Computed values

Crystal & Symmetry & Case & experiment & Functional & Ionization energy [eV] \\
\hline
wurtzite InSb & P63mc & (10-10) surface & InSb (F-43m): ionisation energy 4.77 eV & r2SCAN+rVV10 & 4.7 \\
orthorhombic BaIn$_2$Sb$_4$(001) & #62 & - & - & r2SCAN+rVV10 & 3.4 \\
PtVO4 & I41md & (100) surface & - & DFT (r2SCAN) & 6.3 \\
monoclinic OsSbTe(010) & #14 & - & - & r2SCAN+rVV10 & 4.8 \\
InSbSe & Pnma & (101) surface & - & r2SCAN+rVV10 & 5.2 \\
monoclinic RbCuBr$_2$(010) & #15 & - & - & r2SCAN+rVV10 & 4.5 \\
SrW2O6 & C2/m & (11-1) surface & - & DFT (r2SCAN) & 5.0 \\
orthorhombic MnGe$_2$Se$_4$(100) & #62 & - & - & DFT (r2SCAN) & 5.0 \\
orthorhombic Freon 12(010) & #43 & - & - & r2SCAN+rVV10 & 8.2 \\
Na2CuFeO4 & P2/m & (111) surface & - & r2SCAN+U & 4.6 \\
orthorhombic Cs$_2$HfTe$_3$(100) & #63 & - & - & DFT (r2SCAN) & 3.6 \\
orthorhombic CaTiO3 & Pnma & (001) surface & - & DFT (r2SCAN) & 6.4 \\
orthorhombic ordered HgSe$_{0.75}$S$_{0.25}$(110) & #31 & - & - & r2SCAN+rVV10 & 5.5 \\
monoclinic Bi$_5$Fe$_2$O$_{12}$(11$\bar{1}$) & #12 & - & - & DFT (r2SCAN) & 4.9 \\
Mg2VO3 & P-3m1 & (10-12) surface & - & r2SCAN+U & 2.2 \\
monoclinic Ag$_2$CdGeTe$_2$Se$_2$(100) & #5 & - & - & r2SCAN+rVV10 & 5.1 \\
trigonal CaMg$_2$P$_2$(10$\bar{1}$1) & #164 & - & - & DFT (r2SCAN) & 4.0 \\
tetragonal BeCdSi$_2$As$_4$(100) & #82 & - & - & DFT (r2SCAN) & 5.0 \\
tetragonal RbCd$_4$P$_3$(001) & #123 & - & - & r2SCAN+rVV10 & 2.4 \\
trigonal LiSrVF$_6$(10$\bar{1}$0) & #163 & - & - & DFT (r2SCAN) & 4.9 \\
aluminium nitride(10$\bar{1}$0) & - & - & AlN (P63mc): ionisation energy 9.5 eV (air-exposed epitaxial film, unchanged after sputter and anneal, synchrotron ARUPS) & DFT (r2SCAN) & 5.8 \\
rhombohedral PbHf(BO$_3$)$_2$(0001) & #148 & - & - & DFT (r2SCAN) & 5.4 \\
tetragonal ordered Sn$_{0.5}$Ge$_{0.5}$O$_2$(100) & #82 & - & - & DFT (r2SCAN) & 8.4 \\
ZnMnCl4 & P21/c & (011) surface & - & r2SCAN+U+rVV10 & 7.2 \\
monoclinic Mg$_2$HgSe$_3$(010) & #9 & - & - & DFT (r2SCAN) & 6.3 \\
rhombohedral ordered Hg$_{0.2}$Zn$_{0.8}$Se(11$\bar{2}$0) & #160 & - & - & r2SCAN+rVV10 & 5.8 \\
tetragonal lithium persulfide(101) & #136 & - & - & DFT (r2SCAN) & 4.9 \\
orthorhombic Ca$_2$Y$_2$O$_5$(110) & #64 & - & - & DFT (r2SCAN) & 4.9 \\
orthorhombic barium vanadium trisulfide(110) & #36 & - & - & DFT (r2SCAN) & 3.9 \\
orthorhombic BaZr$_2$O$_5$(010) & #63 & - & - & DFT (r2SCAN) & 6.1 \\
Sr2GaGeP & P21/m & (100) surface & - & DFT (r2SCAN) & 3.0 \\
trigonal BaZn$_7$O$_8$(11$\bar{2}$0) & #156 & - & - & DFT (r2SCAN) & 5.1 \\